Calculations on Mo substituting for Ni at the Σ3 (112)[1-10] symmetric tilt grain boundary in CsCl-type NiAl (one solute atom per 0.80 nm²) with RPBE (remark: not checked against measurements) yield a segregation energy from a substitutional site in bulk NiAl (negative if bound) (most stable site) of -0.28 eV. Calculations on substitutional Cu on Ni sites at the NiAl(110)/TaN(0001) interface (WC-type TaN, Ta-terminated) (most open Ni site, solute density 1/1.51 nm⁻², coincidence cell 13:20, twist 16.1°, ε(TaN) = 1.5%, -0.6%) with DFT (r2SCAN) (remark: not checked against measurements; an idealized interface, with no sites tried inside the TaN) yield a segregation energy from a substitutional site in bulk NiAl (negative if bound) of -0.03 eV. Calculations on the Mo_Al substitutional defect at the coincidence interface between NiAl(110) and O-terminated SiO2(0001) (α-quartz) (solute at an Al site, 3.5 Å from the interface plane, 1.74 nm² of interface per solute atom, matching 15:8 surface unit cells, rotated 30°, SiO2 at 2.9% and 0.8% strain) with DFT (r2SCAN) (remark: not checked against measurements; an idealized interface, with no sites tried inside the SiO2; the partner has distorted) yield a segregation energy from a substitutional site in bulk NiAl (negative if bound) of -0.66 eV. With DFT (r2SCAN), we obtain for substitutional Ti on the Ni site at the NiAl(110)/Ru(0001) coincidence interface (one solute atom per 0.93 nm², with Ru strained -0.2% and -2.2% to fit a 8:15 surface-cell match at 30° rotation) (remark: not checked against measurements; an idealized interface, with no sites tried inside the Ru) a segregation energy from a substitutional site in bulk NiAl (negative if bound) (most stable site) of -1.96 eV. Calculations on titanium substituting for nickel at the coincidence interface of NiAl(110) with body-centered cubic tantalum (110) (one solute atom per 0.70 nm², with Ta strained 0.1% and 0.1% to fit a 2:3 surface-cell match at 0° rotation) with DFT (r2SCAN) (remark: not checked against measurements; an idealized interface, with no sites tried inside the Ta) yield a segregation energy from a substitutional site in bulk NiAl (negative if bound) (most stable site) of -0.89 eV.